Simulation summary

Calculations on Ca2MgBi2 intermetallic (Cmc2_1, #36) with HSEsol yield a cell volume per atom of 30.6 A^3/atom.